Calculated properties

Compound  System  Theory  Remark  IR intensity loss per cell (equivalent single line of the same peak height) [km/mol]
β-Si₃N₄(0001) with 6.0 NH₂/nm² and 6.0 NH/nm²  loss peak (mostly the antisymmetric N-H stretch of weakly hydrogen-bonded NH2 bonded to Si) in the infrared difference spectrum (after less before, reacting groups only, field normal to the surface, 20 cm-1 line width) of the step N-H* + SiMe3Cl → N-SiMe3* + HCl, supercell cross-section 1.5 nm²  r2SCAN+rVV10  not checked against measurements; the product may have lower forms  6.3
Si(100)-(2×1), with one H on each dimer atom  loss peak (mostly the Si-H stretch of SiH bonded to three Si) in the infrared difference spectrum (after less before, reacting groups only, field normal to the surface, 20 cm-1 line width) of the step Si-H* + MoO2Cl2 → Si-MoO2Cl* + HCl, 1.2 nm² cell  r2SCAN+rVV10  not checked against measurements; this method's intensities are noisy on Si and Ge, and weak ones by twofold or more; the product may have lower forms  36
amorphous SiO₂ surface model (OH coverage = 4.1 nm⁻²)  loss peak (mostly the O-H stretch of weakly hydrogen-bonded OH bonded to Si; the higher in wavenumber of 2 such) in the infrared difference spectrum (after less before, reacting groups only, field normal to the surface, 20 cm-1 line width) of the step O-H* + O-HfCl3* → (O)2HfCl2* + HCl (earlier: HfCl4 binds at O-H and loses Cl as HCl), supercell cross-section 1.5 nm²  r2SCAN+rVV10  not checked against measurements; one small patch, and a learned potential made the glass; the product may have lower forms  100
hydroxylated (001)-oriented monoclinic HfO₂ surface with 7.6 × 10¹⁴ bridging OH/cm²  loss peak (mostly the O-H stretch of OH bonded to two Hf) in the infrared difference spectrum (after less before, reacting groups only, field normal to the surface, 20 cm-1 line width) of the step O-H* + SiMe3(NMe2) → O-SiMe3* + HNMe2, supercell cross-section 1.1 nm²  r2SCAN+rVV10  not checked against measurements; the product may have lower forms  11
(0001)-oriented α-Al₂O₃ with a hydroxylated surface (15.3 bridging OH sites/nm²)  loss peak (mostly the O-H stretch of OH bonded to two Al; the higher in wavenumber of 2 such) in the infrared difference spectrum (after less before, reacting groups only, field normal to the surface, 20 cm-1 line width) of the step O-H* + SiMe3Cl → O-SiMe3* + HCl, supercell cross-section 1.4 nm²  r2SCAN+rVV10  not checked against measurements; the product may have lower forms  29
AlN(10-10) surface with each top-layer Al capped by one NH₂ and each top-layer N by one H  loss peak (mostly the scissor of NH2 bonded to Al) in the infrared difference spectrum (after less before, reacting groups only, field normal to the surface, 20 cm-1 line width) of the step N-H* + HfCl4 → N-HfCl3* + HCl, supercell cross-section 0.9 nm²  r2SCAN+rVV10  not checked against measurements; noisy force constants; the product may have lower forms  98
4H-SiC(000-1) with bilayer steps and hydrogen termination  loss peak (mostly the Si-H stretch of SiH bonded to three C) in the infrared difference spectrum (after less before, reacting groups only, field normal to the surface, 20 cm-1 line width) of the step SiH2(g) + H* → SiH3* (at a surface Si atom at a step's edge; with very narrow terraces), supercell cross-section 2.6 nm²  r2SCAN+rVV10  not checked against measurements; the product may have lower forms  6.5
hydroxylated MgO(111), with 13.1 bridging OH per nm²  loss peak (mostly the O-H stretch of OH bonded to three Mg) in the infrared difference spectrum (after less before, reacting groups only, field normal to the surface, 20 cm-1 line width) of the step O-H* + HfCl4 → O-HfCl3* + HCl, 0.9 nm² cell  r2SCAN+rVV10  not checked against measurements; the product may have lower forms  14
otherwise hydrogen-covered germanium (110) face  loss peak (mostly the Ge-H stretch of GeH bonded to three Ge) in the infrared difference spectrum (after less before, reacting groups only, field normal to the surface, 20 cm-1 line width) of the step GeH4(g) → GeH3* + H* (at two bonded surface atoms (bare Ge and bare Ge)), supercell cross-section 1.4 nm²  r2SCAN+rVV10  not checked against measurements; this method's intensities are noisy on Si and Ge, and weak ones by twofold or more; the product may have lower forms  11
hydroxylated bixbyite In₂O₃(111) slab carrying 3.4 bridge-bonded OH per nm²  loss peak (mostly the O-H stretch of OH bonded to three In) in the infrared difference spectrum (after less before, reacting groups only, field normal to the surface, 20 cm-1 line width) of the step O-H* + HfCl4 → O-HfCl3* + HCl, supercell cross-section 1.8 nm²  r2SCAN+rVV10  not checked against measurements; the product may have lower forms  52